Simulation summary

With r2SCAN with half a core hole, we obtain for an O atom (neighbours Zn at 1.87 Å (which has 4 O), In at 2.06 Å (5 O), In at 2.13 Å (6 O)) in low-density non-crystalline InGaZnO₄ (mass density 5.53 g/cm³) (melt-quench model no. 2, without defects, 1 eV smearing, energy calibration from the experimental ZnO peak position) (remark: not checked against measurements; a learned potential made the glass) a X-ray absorption cross-section σ at O K-edge peak 1 of 3 of 1.02 Mb, a maximum cross-section σ_max of O K-edge absorption peak 2 of 3 of 0.85 Mb and an oxygen K-edge X-ray absorption cross section at peak 3 of 3 of 0.82 Mb.